Simulation summary

Within r²SCAN, Sc2GeTe (space group R-3m, #166) is found to have a volume of 23.4 Å3/atom. BaMn3S4 (space group Pnma, #62) was studied in r²SCAN, where its volume equals 23.7 Å3/atom.